The (121) surface of Sc2Ni2Zn (space group P4/m) (no spin) was studied in r2SCAN meta-GGA (remark: perhaps lowered by a distortion), where its surface energy σ equals 1.46 J/m2.

Within r2SCAN meta-GGA, ordered Hg₀.₂₅Cd₀.₇₅Te (space group P-43m) is found to have an ε_elec from r2SCAN of 8.77.

antiperovskite Mg₃AsN (space group Pm-3m) was studied in r2SCAN meta-GGA, where its E_form equals -0.88 eV atom⁻¹.

the sodium gadolinium titanium oxide NaGdTi₂O₆ (space group Pmn2₁) was studied in r2SCAN meta-GGA, where its calculated bandgap equals 2.84 eV.